Relaxed structures from a DFT study of interstitial B at the C core of the basal 90° Shockley partial in SiC (P63mc)

They can include metastable forms and reference structures, such as a clean host or a free molecule. Learned potentials proposed many of the starting structures, and made any amorphous part.

The defect in the dipole's cell (BC448Si448, charge -3, net moment 2 μB), relaxed in r2SCAN:
897
Lattice="19.5304 -20.1947 -1.4829 17.7455 20.1947 1.5496 0 0 12.3107" pbc="T T T"
C 19.076 -17.971 0.017
Si 20.873 -17.345 0.029
C 15.682 -15.424 0.012
C 20.967 -15.449 0.033
Si 17.454 -14.802 0.022
Si 22.762 -14.825 0.042
C 17.497 -12.909 0.03
C 22.808 -12.918 0.047
Si 15.734 -12.277 0.025
Si 21.038 -12.287 0.041
C 10.431 -10.403 0.02
C 15.74 -10.4 0.03
C 21.054 -10.392 0.045
Si 13.967 -9.779 0.025
Si 19.276 -9.763 0.04
C 8.654 -7.93 0.015
C 13.955 -7.907 0.028
C 19.262 -7.869 0.044
Si 10.427 -7.326 0.021
Si 15.713 -7.268 0.035
C 10.426 -5.475 0.019
C 15.679 -5.394 0.041
C 31.807 -5.325 0.043
Si 6.931 -4.819 0.019
Si 12.175 -4.818 0.028
Si 28.182 -4.57 0.042
C 12.156 -2.956 0.025
C 6.98 -2.947 0.026
C 33.721 -2.818 0.029
C 28.173 -2.598 0.018
Si 10.412 -2.373 -0.01
Si 5.277 -2.241 0.001
Si 31.956 -2.15 0.011
C 5.415 -0.344 -0.005
Si 26.384 -12.319 0.056
C 26.399 -10.399 0.057
Si 24.621 -9.749 0.054
C 24.621 -7.833 0.058
C 29.971 -7.833 0.054
Si 21.032 -7.233 0.052
Si 26.403 -7.178 0.062
C 20.987 -5.344 0.062
C 26.39 -5.258 0.07
Si 17.423 -4.736 0.052
Si 22.754 -4.693 0.072
C 17.337 -2.849 0.06
C 22.644 -2.801 0.09
Si 15.549 -2.232 0.06
Si 20.823 -2.188 0.078
Si 26.228 -2.064 0.105
C 15.392 -0.348 0.063
C 20.606 -0.305 0.089
Si 13.569 0.236 0.109
Si 18.809 0.317 0.072
Si 24.051 0.367 0.141
C 25.824 -0.221 0.226
C 29.631 -0.191 1.386
C 7.794 -5.458 1.548
C 9.585 -2.992 1.538
C 4.395 -2.872 1.538
Si 7.888 -2.286 1.542
Si 2.671 -2.212 1.527
Si 29.207 -2.04 1.529
C 8.034 -0.4 1.515
C 2.823 -0.316 1.517
C 34.849 -0.295 1.54
Si 9.897 0.169 1.474
Si 4.624 0.302 1.531
Si 31.4 0.383 1.482
C 10.349 2.051 1.538
C 4.881 2.194 1.523
C 31.578 2.276 1.531
Si 6.734 2.777 1.531
Si 33.345 2.881 1.549
Si 28.163 3.019 1.54
C 6.795 4.686 1.534
Si 8.611 5.275 1.546
C 8.628 7.213 1.545
C 12.203 9.765 1.547
Si 10.427 10.428 1.542
C 15.795 12.301 1.542
Si 17.579 12.927 1.545
Si 12.238 12.967 1.536
C 17.631 14.818 1.537
Si 14.089 15.479 1.527
Si 19.421 15.451 1.542
C 19.52 17.345 1.535
Si 17.779 17.992 1.523
Si 18.224 -17.334 1.554
C 23.636 -15.463 1.583
C 18.317 -15.441 1.562
Si 14.826 -14.776 1.552
Si 20.099 -14.812 1.571
C 14.855 -12.892 1.561
C 20.147 -12.913 1.578
C 25.481 -12.942 1.594
Si 13.089 -12.267 1.558
Si 18.38 -12.284 1.571
Si 23.708 -12.295 1.588
C 13.089 -10.402 1.563
C 18.392 -10.398 1.576
C 23.726 -10.389 1.591
Si 11.315 -9.791 1.56
Si 16.617 -9.768 1.571
Si 21.945 -9.756 1.586
Si 27.292 -9.752 1.597
C 11.308 -7.929 1.56
C 16.602 -7.884 1.576
C 21.936 -7.854 1.591
C 27.298 -7.823 1.599
Si 7.778 -7.316 1.553
Si 13.069 -7.298 1.566
Si 18.364 -7.247 1.584
Si 23.714 -7.21 1.598
Si 29.079 -7.174 1.592
C 13.05 -5.438 1.569
C 18.321 -5.364 1.592
C 23.678 -5.314 1.608
C 29.092 -5.239 1.583
Si 9.557 -4.847 1.551
Si 14.79 -4.769 1.58
Si 20.076 -4.717 1.602
Si 30.92 -4.662 1.579
Si 25.455 -4.643 1.615
C 14.726 -2.901 1.586
C 19.972 -2.827 1.615
C 30.994 -2.764 1.557
C 25.363 -2.747 1.641
Si 12.945 -2.271 1.582
Si 18.169 -2.207 1.606
Si 23.506 -2.152 1.634
Si 34.648 -2.189 1.566
C 12.803 -0.466 1.588
C 17.984 -0.323 1.613
Si 16.176 0.291 1.611
Si 21.438 0.338 1.633
Si 36.64 0.331 1.562
C 15.959 2.189 1.589
C 21.259 2.232 1.608
C 26.428 2.393 1.618
Si 12.243 2.649 1.567
Si 17.712 2.83 1.594
Si 22.996 2.879 1.615
C 12.205 4.608 1.561
C 17.622 4.722 1.582
C 22.927 4.767 1.594
C 28.177 4.874 1.553
Si 13.999 5.289 1.569
Si 19.384 5.364 1.586
Si 24.669 5.437 1.589
Si 29.944 5.453 1.556
C 13.982 7.213 1.561
C 19.342 7.259 1.575
C 24.647 7.311 1.577
C 29.953 7.325 1.567
Si 12.197 7.845 1.555
Si 17.558 7.873 1.569
Si 22.874 7.904 1.577
Si 28.18 7.932 1.566
C 17.55 9.766 1.558
C 22.86 9.778 1.569
Si 15.773 10.398 1.552
Si 21.091 10.404 1.563
Si 26.401 10.401 1.569
C 21.1 12.29 1.554
Si 22.874 12.904 1.558
C 22.903 14.778 1.553
C 23.224 -0.278 1.669
Si 26.637 0.536 1.801
Si 28.811 0.545 2.894
C 32.227 -0.264 3.032
C 19.076 -17.97 3.095
Si 20.873 -17.344 3.107
C 15.681 -15.423 3.09
C 20.967 -15.448 3.111
Si 17.453 -14.802 3.1
Si 22.762 -14.824 3.121
C 17.496 -12.909 3.108
C 22.808 -12.918 3.125
Si 15.734 -12.276 3.103
Si 21.038 -12.287 3.119
Si 26.385 -12.319 3.136
C 10.431 -10.403 3.098
C 15.739 -10.399 3.108
C 21.054 -10.392 3.123
C 26.399 -10.399 3.135
Si 13.966 -9.778 3.104
Si 19.276 -9.763 3.118
Si 24.621 -9.749 3.132
C 8.654 -7.93 3.092
C 13.953 -7.905 3.107
C 19.262 -7.869 3.123
C 24.621 -7.833 3.136
C 29.971 -7.833 3.132
Si 10.425 -7.322 3.095
Si 15.71 -7.265 3.116
Si 21.032 -7.233 3.13
Si 26.404 -7.178 3.139
C 10.422 -5.471 3.093
C 15.673 -5.392 3.124
C 20.987 -5.344 3.14
C 26.39 -5.258 3.147
C 31.807 -5.325 3.12
Si 6.942 -4.806 3.08
Si 12.173 -4.823 3.11
Si 17.417 -4.734 3.131
Si 22.754 -4.692 3.15
Si 28.183 -4.57 3.12
C 12.151 -2.973 3.115
C 7.006 -2.938 3.065
C 17.324 -2.846 3.141
C 33.72 -2.818 3.107
C 28.173 -2.598 3.096
Si 10.405 -2.382 3.096
Si 5.303 -2.236 3.071
Si 15.528 -2.228 3.128
Si 31.956 -2.15 3.088
C 10.341 -0.563 3.076
C 5.458 -0.343 3.054
C 15.342 -0.346 3.145
Si 7.303 0.235 3.07
Si 13.477 0.226 3.11
Si 1.999 0.322 3.054
Si 34.011 0.346 3.073
C 7.606 2.132 3.082
C 13.238 2.132 3.107
C 2.201 2.216 3.053
C 18.621 2.213 3.135
C 34.188 2.239 3.088
C 29.004 2.402 3.064
Si 9.488 2.676 3.102
Si 4.02 2.832 3.064
Si 15.01 2.789 3.115
Si 20.368 2.852 3.143
Si 30.757 2.942 3.073
C 9.503 4.62 3.094
C 14.932 4.691 3.11
C 20.283 4.741 3.128
C 25.548 4.838 3.129
C 30.808 4.82 3.093
Si 5.915 5.334 3.076
Si 11.306 5.262 3.096
Si 16.705 5.34 3.115
Si 22.037 5.387 3.13
Si 27.302 5.472 3.099
C 11.305 7.2 3.091
C 16.669 7.243 3.106
C 22 7.275 3.117
C 27.297 7.336 3.104
Si 9.526 7.85 3.086
Si 14.878 7.854 3.098
Si 20.223 7.886 3.112
Si 25.523 7.925 3.113
C 9.535 9.779 3.081
C 14.879 9.759 3.089
C 20.209 9.771 3.103
C 25.515 9.788 3.109
Si 13.101 10.404 3.084
Si 18.438 10.401 3.096
Si 23.744 10.404 3.106
C 13.122 12.318 3.076
C 18.454 12.296 3.086
C 23.747 12.279 3.098
Si 14.914 12.936 3.078
Si 20.232 12.922 3.091
C 14.965 14.832 3.069
C 20.277 14.807 3.084
Si 22.058 15.433 3.091
Si 16.765 15.46 3.073
C 16.87 17.356 3.063
C 22.644 -2.801 3.169
Si 20.823 -2.187 3.157
Si 26.228 -2.064 3.183
C 20.606 -0.304 3.169
Si 18.809 0.318 3.152
Si 24.053 0.367 3.218
C 23.87 2.263 3.159
Si 25.574 2.97 3.155
C 25.825 -0.222 3.303
C 29.631 -0.191 4.463
Si 18.223 -17.333 4.631
C 18.316 -15.441 4.639
Si 14.826 -14.776 4.629
Si 20.098 -14.812 4.649
C 14.854 -12.892 4.639
Si 13.088 -12.267 4.635
Si 18.38 -12.284 4.649
C 13.088 -10.401 4.641
Si 11.314 -9.788 4.637
Si 16.617 -9.768 4.649
C 11.306 -7.925 4.638
Si 7.775 -7.317 4.628
Si 13.067 -7.296 4.647
C 7.789 -5.463 4.621
Si 9.555 -4.86 4.636
C 9.578 -3.025 4.634
C 4.409 -2.872 4.608
C 30.993 -2.764 4.635
Si 7.879 -2.326 4.611
Si 2.682 -2.212 4.6
Si 34.648 -2.189 4.643
Si 29.207 -2.04 4.607
C 7.972 -0.506 4.574
C 2.84 -0.317 4.589
C 34.848 -0.295 4.618
Si 4.656 0.295 4.598
Si 36.639 0.331 4.64
Si 31.4 0.383 4.559
C 10.504 2.087 4.63
C 4.886 2.192 4.604
C 31.577 2.276 4.609
Si 12.303 2.743 4.641
Si 6.737 2.772 4.62
Si 33.345 2.881 4.626
Si 28.163 3.019 4.617
C 6.796 4.686 4.619
C 12.236 4.657 4.639
C 28.177 4.874 4.631
Si 8.614 5.273 4.632
Si 14.016 5.313 4.645
Si 29.944 5.454 4.634
C 8.629 7.213 4.627
C 13.99 7.226 4.639
C 29.953 7.325 4.644
Si 12.199 7.845 4.63
Si 17.558 7.873 4.644
Si 28.18 7.932 4.644
C 12.203 9.765 4.624
C 17.549 9.766 4.635
C 22.861 9.778 4.645
Si 10.427 10.428 4.62
Si 15.773 10.397 4.627
Si 21.093 10.405 4.64
Si 26.401 10.401 4.646
C 15.795 12.301 4.618
C 21.103 12.291 4.631
Si 17.579 12.927 4.622
Si 22.878 12.907 4.635
Si 12.238 12.967 4.613
C 17.631 14.818 4.615
C 22.911 14.781 4.628
Si 14.089 15.479 4.604
Si 19.421 15.451 4.62
C 19.52 17.345 4.614
Si 17.78 17.992 4.602
C 17.947 19.889 4.588
C 23.636 -15.464 4.661
C 20.146 -12.912 4.655
C 25.48 -12.942 4.673
Si 23.708 -12.295 4.666
C 18.391 -10.397 4.654
C 23.726 -10.389 4.668
Si 21.945 -9.756 4.664
Si 27.292 -9.752 4.675
C 16.601 -7.883 4.655
C 21.937 -7.854 4.669
C 27.298 -7.823 4.677
Si 18.364 -7.247 4.661
Si 23.715 -7.21 4.676
Si 29.079 -7.173 4.669
C 13.044 -5.436 4.654
C 18.319 -5.363 4.67
C 23.678 -5.314 4.686
C 29.093 -5.239 4.661
Si 14.777 -4.758 4.659
Si 20.075 -4.716 4.679
Si 30.92 -4.662 4.656
Si 25.456 -4.643 4.693
C 14.7 -2.873 4.668
C 19.968 -2.825 4.692
C 25.364 -2.747 4.718
Si 12.913 -2.268 4.66
Si 18.163 -2.205 4.68
Si 23.507 -2.152 4.711
C 12.697 -0.392 4.677
C 17.971 -0.32 4.688
C 23.227 -0.277 4.746
Si 10.806 0.187 4.658
Si 16.155 0.296 4.674
Si 21.442 0.339 4.709
C 15.95 2.193 4.66
C 21.261 2.232 4.685
C 26.428 2.394 4.696
Si 17.708 2.831 4.667
Si 22.997 2.879 4.692
C 17.62 4.723 4.657
C 22.927 4.768 4.671
Si 19.383 5.364 4.662
Si 24.67 5.438 4.666
C 19.342 7.259 4.652
C 24.647 7.311 4.654
Si 22.874 7.905 4.654
Si 26.637 0.536 4.879
Si 28.811 0.545 5.971
C 7.004 -2.965 6.148
Si 5.311 -2.237 6.143
C 5.476 -0.346 6.126
C 32.227 -0.265 6.11
Si 7.378 0.211 6.124
Si 2.004 0.32 6.123
C 7.645 2.115 6.15
C 2.202 2.215 6.129
C 29.004 2.402 6.141
Si 4.022 2.83 6.139
C 14.965 14.832 6.146
C 16.869 17.356 6.14
C 19.075 -17.971 6.171
Si 20.871 -17.345 6.182
C 15.681 -15.423 6.168
C 20.966 -15.449 6.188
Si 17.453 -14.802 6.178
Si 22.761 -14.825 6.197
C 17.496 -12.909 6.186
C 22.807 -12.918 6.202
Si 15.734 -12.277 6.18
Si 21.037 -12.287 6.196
Si 26.386 -12.32 6.212
C 10.431 -10.403 6.175
C 15.739 -10.4 6.185
C 21.054 -10.392 6.2
C 26.4 -10.399 6.212
Si 13.966 -9.778 6.181
Si 19.276 -9.762 6.195
Si 24.621 -9.749 6.209
C 8.653 -7.93 6.17
C 13.953 -7.905 6.185
C 19.262 -7.869 6.2
C 24.621 -7.833 6.214
C 29.971 -7.831 6.209
Si 10.424 -7.323 6.177
Si 15.709 -7.262 6.192
Si 21.033 -7.233 6.207
Si 26.404 -7.178 6.217
C 10.42 -5.473 6.181
C 15.671 -5.384 6.199
C 20.988 -5.344 6.216
C 26.391 -5.258 6.225
C 31.807 -5.324 6.198
Si 6.939 -4.819 6.158
Si 12.162 -4.81 6.189
Si 17.416 -4.732 6.207
Si 22.755 -4.692 6.227
Si 28.183 -4.57 6.197
C 12.123 -2.946 6.201
C 17.319 -2.843 6.216
C 22.645 -2.801 6.245
C 33.72 -2.819 6.184
C 28.173 -2.599 6.173
Si 10.357 -2.354 6.187
Si 15.524 -2.224 6.206
Si 20.824 -2.187 6.231
Si 31.956 -2.15 6.166
C 10.212 -0.539 6.226
C 15.327 -0.34 6.215
C 20.609 -0.304 6.241
Si 13.489 0.257 6.212
Si 18.813 0.32 6.22
Si 34.011 0.346 6.151
C 13.259 2.158 6.19
C 18.623 2.215 6.208
C 34.188 2.239 6.166
C 23.87 2.263 6.237
Si 9.536 2.645 6.173
Si 15.028 2.804 6.195
Si 20.369 2.853 6.218
Si 30.757 2.942 6.151
Si 25.574 2.97 6.232
C 9.52 4.606 6.171
C 14.941 4.702 6.188
C 20.284 4.742 6.204
C 25.548 4.838 6.206
C 30.808 4.82 6.171
Si 5.916 5.333 6.154
Si 11.314 5.272 6.175
Si 16.713 5.346 6.193
Si 22.038 5.387 6.206
Si 27.302 5.472 6.176
C 11.307 7.206 6.171
C 16.673 7.247 6.185
C 22.001 7.276 6.194
C 27.297 7.336 6.182
Si 9.527 7.852 6.164
Si 14.883 7.861 6.176
Si 20.223 7.887 6.189
Si 25.523 7.925 6.19
C 9.536 9.781 6.159
C 14.88 9.763 6.168
C 20.209 9.771 6.179
C 25.515 9.788 6.186
Si 13.101 10.405 6.162
Si 18.438 10.402 6.172
Si 23.743 10.403 6.183
C 13.122 12.319 6.154
C 18.455 12.297 6.163
C 23.746 12.277 6.175
Si 14.914 12.937 6.155
Si 20.233 12.922 6.167
C 20.281 14.808 6.16
Si 22.065 15.434 6.165
Si 16.765 15.46 6.15
Si 26.229 -2.064 6.26
Si 24.053 0.367 6.296
C 25.826 -0.221 6.381
C 29.63 -0.191 7.541
Si 31.4 0.383 7.637
Si 18.223 -17.334 7.709
C 23.635 -15.465 7.735
C 18.316 -15.441 7.717
Si 14.826 -14.776 7.707
Si 20.098 -14.812 7.726
C 14.854 -12.893 7.717
C 20.146 -12.913 7.733
C 25.479 -12.942 7.747
Si 13.089 -12.268 7.713
Si 18.38 -12.284 7.727
Si 23.707 -12.295 7.742
C 13.088 -10.402 7.718
C 18.391 -10.397 7.731
C 23.725 -10.389 7.746
Si 11.314 -9.791 7.715
Si 16.617 -9.768 7.726
Si 21.945 -9.756 7.741
C 11.308 -7.929 7.715
C 16.602 -7.882 7.729
C 21.937 -7.854 7.746
Si 7.776 -7.32 7.707
Si 13.067 -7.295 7.722
Si 18.365 -7.247 7.737
Si 29.079 -7.173 7.747
C 7.789 -5.466 7.703
C 13.044 -5.431 7.728
C 18.321 -5.363 7.744
C 29.093 -5.239 7.739
Si 9.554 -4.856 7.721
Si 14.778 -4.756 7.736
Si 30.92 -4.662 7.734
C 9.572 -3.01 7.739
C 4.401 -2.875 7.678
C 14.701 -2.87 7.745
C 30.993 -2.764 7.713
Si 7.86 -2.338 7.691
Si 12.915 -2.259 7.738
Si 2.677 -2.213 7.673
Si 34.649 -2.189 7.72
Si 29.207 -2.04 7.685
C 7.916 -0.523 7.669
C 2.835 -0.317 7.66
C 34.849 -0.295 7.695
Si 4.649 0.294 7.657
Si 16.184 0.302 7.735
Si 36.641 0.33 7.715
C 10.518 2.077 7.729
C 4.894 2.19 7.676
C 15.966 2.198 7.735
C 31.577 2.276 7.687
Si 12.317 2.749 7.728
Si 6.755 2.763 7.685
Si 17.719 2.836 7.744
Si 33.345 2.881 7.704
Si 28.162 3.019 7.695
C 6.802 4.679 7.692
C 12.241 4.661 7.72
C 17.626 4.727 7.735
C 22.927 4.768 7.749
C 28.177 4.874 7.708
Si 8.621 5.266 7.704
Si 14.023 5.319 7.724
Si 19.387 5.367 7.74
Si 24.67 5.438 7.744
Si 29.944 5.454 7.711
C 8.631 7.21 7.702
C 13.992 7.232 7.717
C 19.344 7.261 7.729
C 24.647 7.311 7.732
C 29.953 7.325 7.722
Si 12.201 7.85 7.709
Si 17.561 7.876 7.722
Si 22.874 7.904 7.731
Si 28.18 7.933 7.721
C 12.204 9.768 7.702
C 17.55 9.768 7.712
C 22.86 9.778 7.723
Si 10.428 10.431 7.697
Si 15.774 10.401 7.705
Si 21.091 10.404 7.718
Si 26.401 10.401 7.724
C 15.795 12.303 7.696
C 21.101 12.289 7.709
Si 17.579 12.928 7.699
Si 22.875 12.904 7.712
Si 12.238 12.968 7.691
C 17.632 14.819 7.691
C 22.908 14.775 7.706
Si 14.089 15.479 7.682
Si 19.422 15.451 7.695
C 19.522 17.344 7.686
Si 17.782 17.992 7.677
C 17.95 19.889 7.662
Si 27.292 -9.751 7.752
C 27.298 -7.822 7.754
Si 23.715 -7.21 7.753
C 23.678 -5.313 7.763
Si 20.077 -4.716 7.755
Si 25.456 -4.643 7.77
C 19.971 -2.826 7.766
C 25.364 -2.747 7.796
Si 18.169 -2.205 7.752
Si 23.507 -2.152 7.788
C 12.685 -0.378 7.769
C 17.985 -0.32 7.753
C 23.226 -0.277 7.823
Si 10.763 0.171 7.801
Si 21.44 0.339 7.786
C 21.259 2.233 7.762
C 26.428 2.393 7.774
Si 22.996 2.879 7.77
Si 26.637 0.536 7.958
Si 28.81 0.545 9.049
C 19.076 -17.971 9.249
C 15.682 -15.424 9.245
C 8.653 -7.93 9.25
Si 6.926 -4.833 9.235
C 6.972 -2.974 9.224
Si 5.283 -2.243 9.217
Si 31.956 -2.15 9.244
C 5.429 -0.347 9.204
C 32.227 -0.265 9.187
Si 7.265 0.215 9.182
Si 2.004 0.32 9.199
Si 34.012 0.346 9.228
C 7.638 2.105 9.233
C 2.201 2.214 9.204
C 34.188 2.238 9.244
C 29.004 2.402 9.219
Si 4.019 2.828 9.21
Si 30.757 2.942 9.229
C 9.521 4.608 9.249
C 30.808 4.82 9.248
Si 5.914 5.334 9.225
C 11.307 7.21 9.248
Si 9.526 7.856 9.239
C 9.536 9.782 9.236
C 14.881 9.766 9.245
Si 13.102 10.406 9.24
C 13.122 12.32 9.232
C 18.454 12.297 9.241
Si 14.914 12.937 9.233
Si 20.231 12.921 9.245
C 14.966 14.833 9.224
C 20.278 14.806 9.237
Si 22.06 15.431 9.239
Si 16.766 15.46 9.227
C 16.871 17.356 9.217
Si 20.873 -17.345 9.259
C 20.967 -15.449 9.265
Si 17.453 -14.802 9.255
Si 22.762 -14.825 9.273
C 17.496 -12.909 9.263
C 22.808 -12.919 9.279
Si 15.734 -12.277 9.258
Si 21.038 -12.287 9.274
Si 26.383 -12.317 9.287
C 10.431 -10.403 9.253
C 15.739 -10.4 9.262
C 21.054 -10.392 9.278
C 26.398 -10.398 9.289
Si 13.967 -9.778 9.258
Si 19.276 -9.763 9.272
Si 24.621 -9.749 9.287
C 13.955 -7.905 9.261
C 19.262 -7.869 9.277
C 24.621 -7.833 9.291
C 29.971 -7.832 9.287
Si 10.427 -7.328 9.254
Si 15.711 -7.264 9.267
Si 21.033 -7.233 9.285
Si 26.403 -7.178 9.295
C 10.425 -5.479 9.257
C 15.676 -5.387 9.272
C 20.988 -5.344 9.293
C 26.39 -5.258 9.303
C 31.807 -5.325 9.276
Si 12.171 -4.818 9.268
Si 17.422 -4.734 9.283
Si 22.755 -4.692 9.304
Si 28.183 -4.57 9.275
C 12.146 -2.951 9.283
C 17.333 -2.846 9.289
C 22.645 -2.801 9.322
C 33.721 -2.818 9.262
C 28.173 -2.598 9.251
Si 10.394 -2.377 9.285
Si 15.546 -2.228 9.278
Si 20.824 -2.187 9.309
Si 26.228 -2.064 9.338
C 15.385 -0.342 9.269
C 20.608 -0.304 9.319
Si 13.59 0.27 9.254
Si 18.812 0.32 9.298
C 13.286 2.168 9.267
C 18.622 2.215 9.289
C 23.869 2.263 9.314
Si 9.557 2.651 9.254
Si 15.048 2.814 9.274
Si 20.369 2.853 9.297
Si 25.573 2.97 9.31
C 14.95 4.71 9.266
C 20.284 4.742 9.283
C 25.548 4.838 9.284
Si 11.318 5.28 9.253
Si 16.719 5.35 9.271
Si 22.038 5.387 9.285
Si 27.302 5.472 9.254
C 16.676 7.25 9.262
C 22.001 7.275 9.272
C 27.296 7.336 9.259
Si 14.886 7.865 9.254
Si 20.223 7.886 9.268
Si 25.523 7.925 9.268
C 20.209 9.771 9.257
C 25.515 9.788 9.264
Si 18.437 10.402 9.251
Si 23.743 10.402 9.261
C 23.745 12.276 9.254
Si 24.051 0.367 9.374
C 10.263 -0.524 9.457
C 25.824 -0.222 9.459
C 29.63 -0.191 10.619
C 2.827 -0.318 10.744
Si 4.63 0.298 10.748
Si 31.4 0.383 10.715
C 17.95 19.888 10.74
Si 18.224 -17.334 10.787
C 23.635 -15.464 10.814
C 18.317 -15.441 10.795
Si 14.826 -14.776 10.785
Si 20.099 -14.812 10.804
C 14.855 -12.893 10.794
C 20.147 -12.913 10.81
C 25.48 -12.941 10.825
Si 13.089 -12.268 10.79
Si 18.38 -12.285 10.804
Si 23.707 -12.295 10.82
C 13.089 -10.402 10.795
C 18.392 -10.398 10.809
C 23.725 -10.389 10.823
Si 11.315 -9.791 10.793
Si 16.618 -9.769 10.803
Si 21.944 -9.756 10.819
Si 27.291 -9.751 10.83
C 11.309 -7.928 10.794
C 16.603 -7.884 10.806
C 21.936 -7.854 10.824
C 27.298 -7.822 10.832
Si 7.771 -7.322 10.787
Si 13.07 -7.298 10.8
Si 18.365 -7.248 10.815
Si 23.714 -7.21 10.831
Si 29.079 -7.173 10.825
C 7.777 -5.466 10.785
C 13.053 -5.435 10.803
C 18.322 -5.364 10.822
C 23.678 -5.313 10.841
C 29.093 -5.239 10.816
Si 9.545 -4.879 10.79
Si 14.792 -4.765 10.814
Si 20.077 -4.717 10.833
Si 30.92 -4.662 10.812
Si 25.455 -4.643 10.848
C 9.54 -3.042 10.793
C 4.398 -2.873 10.765
C 14.736 -2.882 10.819
C 19.973 -2.826 10.844
C 30.994 -2.764 10.79
Si 7.8 -2.401 10.773
Si 12.97 -2.281 10.813
Si 2.672 -2.214 10.755
Si 18.172 -2.207 10.833
Si 34.649 -2.189 10.798
Si 29.207 -2.04 10.762
C 7.83 -0.525 10.759
B 9.307 -0.483 10.759
C 12.916 -0.392 10.82
C 17.986 -0.322 10.835
C 34.85 -0.295 10.773
Si 11.212 0.253 10.827
Si 16.183 0.298 10.828
Si 36.641 0.33 10.793
C 10.585 2.109 10.797
C 4.88 2.191 10.751
C 15.96 2.194 10.82
C 21.259 2.232 10.841
C 31.578 2.276 10.764
Si 6.731 2.775 10.752
Si 12.354 2.795 10.808
Si 17.716 2.833 10.826
Si 22.996 2.879 10.848
Si 33.345 2.881 10.782
Si 28.162 3.019 10.773
C 6.794 4.687 10.763
C 12.256 4.686 10.796
C 17.624 4.725 10.815
C 22.927 4.767 10.827
C 28.177 4.874 10.786
Si 8.611 5.28 10.772
Si 14.033 5.33 10.803
Si 19.386 5.365 10.819
Si 24.669 5.437 10.822
Si 29.944 5.453 10.789
C 8.628 7.217 10.775
C 13.996 7.237 10.794
C 19.343 7.26 10.808
C 24.647 7.311 10.81
C 29.953 7.325 10.8
Si 12.201 7.849 10.788
Si 17.56 7.875 10.802
Si 22.874 7.904 10.81
Si 28.18 7.932 10.799
C 12.204 9.767 10.78
C 17.55 9.767 10.792
C 22.86 9.777 10.801
Si 10.428 10.43 10.775
Si 15.773 10.399 10.785
Si 21.09 10.402 10.796
Si 26.401 10.4 10.803
C 15.795 12.302 10.775
C 21.098 12.287 10.786
Si 17.579 12.927 10.778
Si 22.871 12.9 10.79
Si 12.238 12.968 10.769
C 17.632 14.818 10.769
C 22.899 14.771 10.784
Si 14.09 15.479 10.76
Si 19.422 15.451 10.773
C 19.522 17.345 10.764
Si 17.781 17.992 10.755
C 25.363 -2.747 10.874
Si 23.506 -2.152 10.866
C 23.224 -0.277 10.901
Si 21.438 0.338 10.865
C 26.428 2.393 10.852
Si 26.636 0.536 11.035
C 10.22 -0.54 12.099
Si 28.81 0.545 12.127
C 32.227 -0.265 12.265
Si 7.219 0.232 12.315
Si 1.999 0.321 12.283
Si 34.012 0.346 12.306
C 7.604 2.121 12.282
C 2.2 2.215 12.284
C 34.189 2.238 12.321
C 29.004 2.402 12.297
Si 9.509 2.69 12.298
Si 4.017 2.831 12.292
Si 30.757 2.942 12.307
C 9.504 4.626 12.307
C 14.94 4.697 12.346
C 30.808 4.82 12.326
Si 5.914 5.335 12.303
Si 11.31 5.271 12.332
Si 27.302 5.472 12.332
C 11.305 7.205 12.326
C 16.672 7.246 12.341
C 27.296 7.336 12.337
Si 9.525 7.853 12.317
Si 14.881 7.858 12.337
Si 20.223 7.886 12.346
Si 25.523 7.925 12.346
C 9.535 9.781 12.314
C 14.88 9.762 12.326
C 20.209 9.77 12.336
C 25.515 9.788 12.342
Si 13.101 10.405 12.319
Si 18.437 10.401 12.33
Si 23.742 10.401 12.339
C 13.122 12.319 12.31
C 18.454 12.296 12.32
C 23.742 12.274 12.332
Si 14.914 12.937 12.311
Si 20.231 12.921 12.323
C 14.966 14.832 12.302
C 20.277 14.807 12.316
Si 22.058 15.431 12.321
Si 16.765 15.46 12.306
C 16.871 17.356 12.295
C 13.262 2.14 12.355
C 18.622 2.212 12.369
C 23.869 2.263 12.392
Si 15.029 2.798 12.362
Si 20.368 2.851 12.376
Si 25.573 2.97 12.388
C 20.283 4.741 12.362
C 25.548 4.838 12.362
Si 16.711 5.343 12.352
Si 22.037 5.386 12.363
C 22 7.275 12.35
C 17.948 19.888 13.82
